DFT results

| Crystal | System | Theory | Remark | Surface stress along the 5.08 Å cell edge (tensile positive) [N/m] | in-plane surface stress normal to the 5.08 Å lattice vector (positive = tensile) [N/m] | Magnitude of the surface stress fxy (x along the 5.08 Å cell edge) [N/m] |
|---|---|---|---|---|---|---|
| unsupported 6-cation-layer (010) slab cleaved from ferroelectric o-ZrO2 (Pca21) | polar c axis, coverage of 1 HF per 27 Å² on each face | r2SCAN+rVV10 | not checked against measurements | -2.54 | 0.64 | 0.01 |